{"formula": "(111)-oriented TiN with O on every N site of the next growth layer and H attached to one of every three such O atoms", "case": "C atom (in CHF2; bonded to H and 2 F, and to O of the surface) of reacted CF2 (turned into CHF2 (with H from the slab, on O)), coverage 1.08 per nm²", "xc": "r²SCAN on r²SCAN+rVV10 geometries", "remark": "an idealized termination; other products may be lower", "Bader charge of C (ground state) [e]": 1.75, "Bader charge of C (with the core hole, counting its charge) [e]": 0.65, "adsorbate's gain of Bader electrons with the core hole (which overstates the charge transfer)": 0.98}
{"formula": "amorphous SiO2 terminated with 2.1 OSiMe3 and 2.1 OH per nm²", "case": "C atom (in C4H8O; bonded to H, O and C, and to C of the surface) of reacted butanal (turned into C5H11O (with CH3 from the slab, on Si)), coverage 0.69 per nm²", "xc": "r²SCAN on r²SCAN+rVV10 geometries", "remark": "one small patch, and a learned potential made the glass; the surface is metastable, as it has a lower form; other products may be lower", "Bader charge of C (ground state) [e]": 0.54, "Bader charge of C (with the core hole, counting its charge) [e]": -0.56, "adsorbate's gain of Bader electrons with the core hole (which overstates the charge transfer)": 0.65}
{"formula": "4H-silicon carbide", "case": "C-site Se, 4H polytype, charge +2, on the C site with 4 Si at 1.89 Å, atom: C with 4 Si at 1.84 to 1.90 Å, 3.2 Å from the defect", "xc": "r²SCAN", "Bader charge of C (ground state) [e]": -2.72, "change in the Bader charge of C (from the perfect crystal) [e]": 0.01}
{"formula": "amorphous HfO2 with 6.7 F per nm²", "case": "C atom (bonded to 2 O and C) of intact adsorbed acetic acid, coverage 0.84 per nm²", "xc": "r²SCAN on r²SCAN+rVV10 geometries", "remark": "one small patch, and a learned potential made the glass; the surface is metastable, as it has a lower form; at best metastable, as a reacted form is lower; a bond of the surface opens", "Bader charge of C (ground state) [e]": 1.59}